## gas-phase dissociative ionization e⁻ + InCl(NMe2) → In(NMe2) + Cl⁺ + 2 e⁻
CCSD(T)//ωB97X-D3(BJ) results
remark: not checked against measurements
0 K thermochemical limit for the reaction: 15.22 eV

## single layer of SnS-type SnS, strain: -4% biaxial, structure: nonpolar, lattice: as in the polar phase
DFT (PBEsol) results
remark: not checked against measurements; it has no polar well
total energy with respect to the polar structure: 0.00 meV per 4-atom cell

## amorphous HfO2 film surface with an areal OH density of 6.7/nm², (cyclopentadienyl)tris(dimethylamido)hafnium adsorbed on a full inhibitor layer of 3-hexyne (bound by hexyne + H* → C6H11*; 2.5 per nm²), 1.19 nm² surface unit cell
r²SCAN+rVV10 results
remark: one patch of a glass that a learned potential made
shortest H···H distance between the molecule and an inhibitor: 2.24 Å
h(Hf) of the precursor above the uppermost heavy atom of the unperturbed layer: 2.1 Å
net QTAIM (Bader) charge of the adsorbed species: 0.02 e

## elemental silicon (Si), substitutional B impurity next to a substitutional Al impurity, charge -1, spin 1/2, about C3v symmetry, nucleus: Si with 4 Si at 2.36 to 2.37 Å, 6.44 Å from the atom with the most spin, mean of 3 alike
PBEsol on HSE06 geometries results
remark: probably depends on the cell's size; the isotropic part lacks core polarization
A_iso(²⁹Si): -1.95 MHz
anisotropic ²⁹Si hyperfine constant b (A∥ = a + 2b): -1.71 MHz